Calculated properties

Calculations on the (100) surface of LaRhPdP2 [P4/nmm] (8.4 Å film) with PBEsol yield a density of states within about 0.2 eV of the Fermi energy of 0.619 states/eV per atom.
With HSE06, we obtain for monoclinic Ba2ZnAsSb [P21/m] a calculated lowest direct bandgap of 0.942 eV.
With r²SCAN, we obtain for the (110) surface of full-Heusler TiFe2Si (thickness t = 4.0 Å) (remark: doubtful) a maximum atom-resolved spin moment of 1.957 μB.
Calculations on the (010) surface of Ca3YZr2N6 [C2/m] (10.0 Å film) with HSE06 yield a calculated bandgap of 0.00 eV.